{"formula": "In4GeSe4", "sg": "Pa-3", "xc": "r2SCAN", "electronic permittivity": 8.93}
{"formula": "MnTc2Si", "sg": "Fm-3m", "xc": "r2SCAN", "bulk modulus [GPa]": 263}
{"formula": "Ti3O", "sg": "P-31c", "xc": "r2SCAN", "density [g/cm³]": 4.91, "energy above competing phases [meV/atom]": 6, "cohesive energy [eV/atom]": 5.75, "states at Fermi level [per eV per atom]": 0.53}
{"formula": "chalcopyrite SnBeAs2", "xc": "r2SCAN", "lattice thermal conductivity in its best direction at 300 K by the Boltzmann equation in r2SCAN [W/(m K)]": 26.61}
{"formula": "ordered Mg0.25Zn0.75S", "sg": "P-43m", "xc": "r2SCAN+rVV10", "net moment [μB per atom]": 0.00}
{"formula": "Rh", "sg": "Pm-3m", "xc": "r2SCAN", "shear modulus [GPa]": 50, "Young's modulus [GPa]": 139, "observed": "Rh (Fm-3m): shear modulus = 150 GPa (298 K), Young's modulus = 386 GPa (293 K, 99% purity)"}
{"formula": "A15 V3Si", "sg": "Pm-3n", "case": "(111) surface", "xc": "r2SCAN", "surface energy [J/m²]": 2.60}
{"formula": "AlGa3Sc3", "sg": "Cmcm", "xc": "r2SCAN", "net moment [μB per atom]": 0.00}